Calculations on a substitutional zirconium impurity (Zr_Ag) in fcc silver (1 of 27 replaced) with DFT-PBEsol (remark: doubtful) yield a D(E) averaged from about 0.4 eV below to about 0.4 eV above E_F of 0.388 states/eV per atom.

Calculations on manganese at the chromium position (Mn_Cr) in triclinic CrVMoO7 (P-1) (1 of 4 replaced) with DFT-HSE06 yield a computed largest spacing between adjacent energy levels near the Fermi level of 2.806 eV, a computed HOMO-LUMO energy gap ΔE_HL of 2.806 eV, a total magnetization of the cell of 13 μ_B and a largest atomic spin magnetic moment of 3.468 μ_B.